compound, space group, system, theory, remark, result, lab value
tetragonal Al2GeSe, No. 122, pressure: 4 GPa, hybrid DFT (HSE06), -, theoretical smallest direct gap 1.944 eV, -
trigonal Sc6O6SeS2, No. 162, -, r²SCAN-L, -, electron effective mass 0.83 electron masses, -
Sr3Ag2Zn2Sb4, P-3m1, -, M06-SX, -, theoretical band gap 0.00 eV, -
monoclinic strontium aluminate, No. 4, -, DFT (r2SCAN), -, onset of strong absorption (10 per μm) 6.377 eV; reflectance at 589 nm 6.331 %; refractive index at 589 nm 1.672; extinction coefficient at 589 nm 0.000; refractive index at 193 nm 1.996, "refractive index 1.649 (at 589 nm, least principal value)"
monoclinic CsScH2P2O8, No. 14, uniaxial strain ε = +1.5% along [100], DFT (r2SCAN), doubtful, hole mass (harmonic mean over directions) 3.216 m_e, -
tetragonal Pb2MoWO8, No. 82, -, hybrid DFT (HSE06), -, theoretical smallest direct gap 4.289 eV; hole mass (harmonic mean over directions) 1.303 m_e, -
GeSe2, Fdd2, -1.2% biaxial strain in the (100) plane, DFT (r2SCAN), -, volume 29.9 Å³ per atom, -
tetragonal NiPd5Si3, No. 119, uniaxial strain ε = -0.5% along [100], SevenNet-l3i5 (machine-learned potential), -, "energy relative to the unstrained cell 0.143 meV/atom; uniaxial stress, positive in tension -0.590 GPa", -
tetragonal Ag5Cu3, No. 107, uniaxial strain ε = -3% along [100], DFT (r2SCAN), -, volume 15.1 Å³ per atom, -
tetragonal Sr4Hf3RuO12, No. 123, -, SevenNet-0 (machine-learned potential), -, shear modulus (Hill average) 84.11 GPa; Young's modulus (Hill average) 215.1 GPa; elastic constant C11 309.2 GPa; elastic constant C12 86.19 GPa; elastic constant C13 88.07 GPa; elastic constant C33 316.1 GPa, -
tetragonal BaMnNiP2, No. 119, +3% [001]/[100] shear strain, DFT (r2SCAN), -, theoretical band gap 0.00 eV, -
C4H21NO6, P21/m, at 1 GPa, r²SCAN+D3(BJ), without LO-TO splitting, highest zone-center phonon 3426 cm⁻¹, -
tetragonal NdPd2Sn2, No. 139, uniaxial strain ε = -3% along [100], HLE17, -, theoretical band gap 0.00 eV, -
monoclinic Ni3Au2CuSn2, No. 6, -, DFT-PBEsol, -, formation energy -0.06 eV per atom, -
monoclinic GaAlBSb3, No. 8, -, DFT (r2SCAN), -, formation energy 0.04 eV per atom, -
Cu3AlGa2Te6, Cm, Cm order with 33% unlike pairs, PET-MAD-S 1.6 (machine-learned potential), -, energy relative to the P31m order 5.035 meV/atom, -
tetragonal K2LiAg3V2O8, No. 81, -2% (001) biaxial strain, hybrid DFT (HSE06), -, theoretical smallest direct gap 3.324 eV, -
monoclinic C7H6N2, No. 4, -, HSE06+D3, -, theoretical smallest direct gap 4.529 eV, -
tetragonal HfPdHg2, No. 123, -, DFT-PBEsol, doubtful, mean Fermi velocity 4.435 10⁵ m/s, -
cubic IrAgZnGa, No. 216, -, DFT (LDA), without LO-TO splitting, highest zone-center phonon 200 cm⁻¹, -
LuOBr, Pmmn, -, HLE17, doubtful, hole mass (harmonic mean over directions) 2.321 m_e, -
orthorhombic MnFe2Sn3, No. 65, -, LAK, -, magnetic moment 1.33 μB per atom, -
LiCd2AlSe4, I-4, -, sX-LDA, -, theoretical band gap 2.47 eV, -
trigonal LaLiCu2Ni2, No. 164, +2% (10-10) biaxial strain, hybrid DFT (HSE06), -, theoretical band gap 0.00 eV, -
Sb2SeS2, -, "atomically thin sheet, in-plane strain: -1.5%, biaxial", PBEsol+D3(BJ), -, hole mass (harmonic mean over directions) 0.650 m_e, -
triclinic RhCoNi2Pt2, No. 1, lattice fixed to that of RhCoNi2Ag2, hybrid DFT (HSE06), -, theoretical band gap 0.00 eV, -
Nb8Ni3Au, C2/m, -, DFT-PBEsol, -, elastic Debye temperature 361.1 K, -
tetragonal Ag4CuAuBi2Te8, No. 119, -, MS-B86bl, doubtful: it includes the strain energy of another functional's geometry, formation energy 0.01 eV per atom, -
UNi4In, F-43m, -, DFT (r2SCAN), -, density of states within about 0.2 eV of the Fermi level 1.194 states/eV per atom; spin polarisation near the Fermi level 32.78 %; largest spin moment on one atom 1.720 μB, -
tetragonal Ti2MnRh2CuGa2, No. 115, -, PET-OMat-S (machine-learned potential), -, elastic constant C44 95.88 GPa; Poisson's ratio (Hill average) 0.317; longitudinal speed of sound in a polycrystal 5.615 km/s; transverse speed of sound in a polycrystal 2.909 km/s; elastic Debye temperature 404.4 K, -
W2FeB2, P4/mbm, -, OFR2, -, density of states within about 0.2 eV of the Fermi level 0.433 states/eV per atom; spin polarisation near the Fermi level -29.49 %; largest spin moment on one atom 1.680 μB, -
AuCu2GaS4, P1, -, hybrid DFT (HSE06), -, density of states within about 0.4 eV of the Fermi level 0.448 states/eV per atom, -